Computed values

[PBEsol] As1 In3 P1 Sb1 [Imm2, No. 44], (010) slab, 6.5 Å film: mean distance to the nearest neighbour = 2.622 Å, distance between the film's outermost nuclei = 5.161 Å, shortest distance between two atoms = 2.539 Å
[PBE] Pb5 Se3 Te2 [C2/m, No. 12], (100) slab, 6.5 Å film: mean distance to the nearest neighbour = 2.921 Å, distance between the film's outermost nuclei = 5.563 Å, shortest distance between two atoms = 2.722 Å